| Compound | Symmetry | Functional | Result |
|---|---|---|---|
| CoCr₃P₆Te₂O₂₄ | P1, #1 | r²SCAN+U | energy above hull 91 meV/atom; density 3.82 g/cm³; formation energy with spin-orbit coupling -2.112 eV/atom |
| ordered NbGa₁.₅Al₁.₅ | P4̄m2, #115 | DFT (r2SCAN) | field gradient Vzz (Nb) -5.94 ×10²¹ V/m²; field gradient's asymmetry (Nb) 0.24; quadrupole coupling size (Nb) 45.9 MHz; highest NQR line (Nb) 7.62 MHz |
| cubic Laves phase lanthanum dialuminide | - | DFT (r2SCAN) | interband ε2 (0.5 eV) 71; interband ε2 (0.75 eV) 68; interband ε2 (1 eV) 48; interband ε2 (1.25 eV) 41; interband ε2 (1.5 eV) 35; interband ε2 (2 eV) 24 |
| TaVGe | Pnma, #62 | DFT (r2SCAN) | interband ε2 (0.5 eV) 74; interband ε2 (0.75 eV) 52; interband ε2 (1 eV) 38; interband ε2 (1.25 eV) 32; interband ε2 (1.5 eV) 29; interband ε2 (2 eV) 20 |
| Y₃MnGaS₇ | P6₃, #173 | DFT (r2SCAN) | mean spins with what they induce (Mn) 4.91 μB |
| NaAgZnF₄ | Imma, #74 | DFT (r2SCAN) | distance to the next valence band 0.00 eV |
| InCrSbF₆ | P1, #1 | r²SCAN+U+rVV10 | electrons per atom (filled shells, In 5s) 1.8; band centre from the valence band top (filled shells, In 5s) -1.84 eV; electrons per atom (filled shells, In 5p) 0.5; band centre from the valence band top (filled shells, In 5p) -4.86 eV; electrons per atom (filled shells, Cr 3d) 4.3; band centre from the valence band top (filled shells, Cr 3d) -1.34 eV |
| Mg₈NiSn₂ | Immm, #71 | DFT (r2SCAN) | unscreened plasma energy of free electrons 4.14 eV; least unscreened plasma energy over polarisations 3.60 eV; lowest plasmon 12.20 eV; plasmonic quality −ε1/ε2 at 633 nm 0.19; sunlight absorbed by an opaque piece 34 %; daylight through a 10 nm film 10 % |
| In₂ZrI₄Cl₂ | C2/m, #12 | hybrid DFT (HSE06) | theoretical least direct gap 2.67 eV; theoretical band gap with spin-orbit coupling 2.15 eV; theoretical least direct gap with spin-orbit coupling 2.52 eV |
| La₂Pt₃AuSi₄ | P4̄m2, #115 | DFT (r2SCAN) | resistivity times mean free path along worst axis 25.1 ×10⁻¹⁶ Ω m² |
| C4H4O4 | Pc | r²SCAN+rVV10 | mean Bader charge (C) 0.82 e; mean Bader charge (H) 0.41 e; mean Bader charge (O) -1.23 e |
| Sc(NH3)2Cl3 | P-1 | r²SCAN+rVV10 | distance to the next valence band 0.00 eV |